DFT results

crystal; case; functional; remark; initial-state contribution to the mean oxygen 1s binding-energy shift from the same atoms in the absence of the defect [eV]
amorphous InGaZnO4 (a-InGaZnO4); "12 O atoms (those within 4 Å of the defect) at an O vacancy (charge +2; the missing O was bonded to 1 In, 1 Ga and 1 Zn; nearest metals Ga at 2.1 Å, Zn at 2.1 Å, In at 2.5 Å, Ga at 3.0 Å and Zn at 3.4 Å)"; DFT (r2SCAN); "not checked against measurements; a learned potential made the glass; without the cell's charged background, about 0.2 eV higher per unit of positive charge"; 0.34